HSEsol run on ZrAl2Ge [I4/mmm] finished: DOS near E_F (about ±0.2 eV) = 0.328 states/eV per atom, Fermi-surface average of v_F = 5.977 10⁵ m/s
OFR2 run on SrCa2Zn [P4/mmm] finished: DOS near E_F (about ±0.2 eV) = 0.993 states/eV per atom, Fermi-surface average of v_F = 3.584 10⁵ m/s
HISS+SOC run on SrPdP [P63/mmc] finished: DOS near E_F (about ±0.2 eV) = 0.217 states/eV per atom
PBEsol+SOC run on C1 N3 Ta2 V2 [#156] finished: DOS near E_F (about ±0.2 eV) = 0.434 states/eV per atom
WC run on Ta5Fe [Cmmm] finished: DOS near E_F (about ±0.2 eV) = 0.816 states/eV per atom
vdW-DF2 run on Cu5 Ge1 [#65], lattice parameters set to Cu5Si values finished: DOS near E_F (about ±0.2 eV) = 0.322 states/eV per atom
r²SCAN+rVV10 run on Hg5 Se4 Te1 [#166] (remark: doubtful) finished: DOS near E_F (about ±0.2 eV) = 0.398 states/eV per atom
r2SCAN run on Mo2 Ti1 V1 [#216] finished: DOS near E_F (about ±0.2 eV) = 1.278 states/eV per atom, Fermi-surface average of v_F = 4.433 10⁵ m/s, free-carrier plasma energy averaged over all directions = 7.234 eV, ρ × λ (directional average) = 4.893 10⁻¹⁶ Ω m²
PBEsol run on In2 N1 [#141], lattice parameters set to Sc2N values finished: DOS near E_F (about ±0.2 eV) = 0.457 states/eV per atom
PBEsol run on RuNi7 [Fm-3m] finished: DOS near E_F (about ±0.2 eV) = 1.731 states/eV per atom, electron spin polarization in an energy window around E_F = -46.59 %, arithmetic mean of the Voigt and Reuss shear moduli = 108.0 GPa, VRH-averaged elastic modulus E = 281.6 GPa, second-order elastic constant C11 = 327.6 GPa, second-order elastic constant C12 = 194.0 GPa
MS2 run on Ga1 Si1 Sr2 [#38] finished: DOS near E_F (about ±0.2 eV) = 0.365 states/eV per atom, Fermi-surface average of v_F = 3.609 10⁵ m/s
HSE06 run on Au1 Ta4 [#87] finished: DOS near E_F (about ±0.2 eV) = 0.684 states/eV per atom
HSE06 run on Al5N2P2Sb [R3m], +0.75% uniaxial strain along [11-20] (remark: doubtful) finished: DOS near E_F (about ±0.2 eV) = 0.147 states/eV per atom
HSE06 run on MoRu2Ni2 [I4mm], +1.5% shear strain between [001] and [110] finished: DOS near E_F (about ±0.2 eV) = 0.802 states/eV per atom, energy relative to the unstrained structure = 1.614 meV atom⁻¹, τ_shear = 2.730 GPa
HSE06 run on Ga1 Ge1 Sc1 Zn1 [#47] finished: DOS near E_F (about ±0.2 eV) = 0.340 states/eV per atom, Fermi-surface average of v_F = 7.172 10⁵ m/s
LDA run on Al4 Sc1 Zr1 [#216] finished: DOS near E_F (about ±0.2 eV) = 0.410 states/eV per atom
v2-sregTM run on Pt2 Sc1 Ti1 [#123] finished: DOS near E_F (about ±0.2 eV) = 0.943 states/eV per atom, Fermi-surface average of v_F = 3.770 10⁵ m/s
PBEsol run on W4AlGe [I422], on the lattice of Ta4AlGe finished: DOS near E_F (about ±0.2 eV) = 0.739 states/eV per atom
HSE06 run on Ca1 Ga3 Zn1 [#119] finished: DOS near E_F (about ±0.2 eV) = 0.169 states/eV per atom, arithmetic mean of the Voigt and Reuss shear moduli = 42.20 GPa, VRH-averaged elastic modulus E = 102.3 GPa, second-order elastic constant C11 = 110.1 GPa, second-order elastic constant C12 = 26.56 GPa, second-order elastic constant C13 = 31.15 GPa
optB88-vdW run on Hf1 S2 Sn1 Te2 [#156] finished: DOS near E_F (about ±0.2 eV) = 0.285 states/eV per atom
MS-B86bl run on Heusler MnFe2Ga (remark: not the ground state) finished: DOS near E_F (about ±0.2 eV) = 1.367 states/eV per atom, Fermi-surface average of v_F = 1.785 10⁵ m/s, electron spin polarization in an energy window around E_F = -22.40 %, maximum site-projected spin moment = 2.052 Bohr magnetons
r2SCAN run on Al2 Lu6 O1 [#225] finished: DOS near E_F (about ±0.2 eV) = 0.794 states/eV per atom
LAK run on Al3 As1 Ga1 N3 [#8], external pressure of 2 GPa finished: DOS near E_F (about ±0.2 eV) = 0.057 states/eV per atom
HSE12s run on Ca1 Lu1 S2 [#123] finished: DOS near E_F (about ±0.2 eV) = 0.239 states/eV per atom, Fermi-surface average of v_F = 9.394 10⁵ m/s